Formula, Symmetry, Functional, CdGeP2–CdGeAs2 mixing energy (I-42d endmembers as reference) [meV/atom]
Cd2Ge2As3P, "C2, No. 5", PBEsol, 2.479